CdSc2S4 (Ama2) / DFT-PBE (remark: doubtful: it includes the strain energy of another functional's geometry) / ΔEf -1.37 eV/atom